Calculated properties

Q: What does r2SCAN+rVV10 give for Ba4 O9 Ti2 (space group Pmma)?
A: The elongation of the Wulff shape is 1.04, the equilibrium morphology flatness is 1.71, the Wulff area ratio A_{hkl}/A_total for the dominant form is 49 %, the weighted surface energy γ̄ (Wulff shape) is 0.83 J m-2 and the E_form (5 nm NP) is -3.036 eV per atom.

Q: What does HSEsol give for Cs24 Sb2 Sn7 Te23 (space group P1) (NM calculation)?
A: The ρ is 4.66 g/cm3.

Task: estimate the r²SCAN result for CsMgWN3 (space group C2221).
Answer: ρ 4.62 g/cm3, E_hull (compound itself excluded from the hull) 421 meV atom⁻¹ and cohesive energy of the solid 4.55 eV per atom

Q: What does r2SCAN+rVV10 give for a neutral vacant Bi site in Bi3 Li1 O8 (space group Cmmm)?
A: The change in net magnetic moment per vacancy is 0.00 μB.

Q: What does HSE06 with spin-orbit coupling give for AlSiTe3 (space group P-31m)?
A: The calculated Eg is 1.46 eV.

Task: estimate the r²SCAN result for Ag3 Ga1 Mg2 (space group Cmmm).
Answer: atomic volume 17.5 Å³/atom

Task: estimate the r²SCAN result for Au5 C4 Ta6 (space group R-3m).
Answer: calculated Eg 0.00 eV

Q: What does HSE give for Hf1 O6 V2 (space group C2/m)?
A: The calculated Eg is 2.97 eV.

Task: estimate the r²SCAN result for the (11-1) surface of Ac2Te3O12 (space group C2/c) (remark: perhaps lowered by a distortion).
Answer: surface energy per unit area 0.57 J m-2

Q: What does HSE give for Gd2 O5 Ti1 (space group C2/c)?
A: The calculated smallest direct gap is 4.64 eV, the ρ is 7.12 g/cm3 and the E_hull (compound itself excluded from the hull) is 109 meV atom⁻¹.

Task: estimate the r²SCAN result for the (11-20) surface of Ca4PtO6 (space group R-3c).
Answer: E_vac − E_VBM 3.96 eV

Task: estimate the r²SCAN result for a neutral vacant N site in Ca1 Mg1 N4 Zr2 (space group R3m).
Answer: change in net magnetic moment per vacancy 0.00 μB

Task: estimate the r2SCAN+rVV10 result for Ge1 Se1 Te1 (space group I212121).
Answer: atomic volume 30.7 Å³/atom

Q: What does r2SCAN+rVV10 give for As1 B3 O6 (space group Cc)?
A: The modulus of rigidity (G) is 23 GPa and the modulus of elasticity is 56 GPa.

Q: What does r²SCAN give for Al1 B2 W2 (space group P4/mbm)?
A: The bulk modulus is 304 GPa.

Q: What does r²SCAN give for VNi5 (space group P2/m)?
A: The modulus of rigidity (G) is 92 GPa and the modulus of elasticity is 241 GPa.